First-principles data

compound & symmetry & case & functional & volume [Å³/atom] \\
\hline
LuNi3Si2 & P6/mmm & +1.5% biaxial strain in the (0001) plane & PET-OMAD-S (machine-learned potential) & 13.5 \\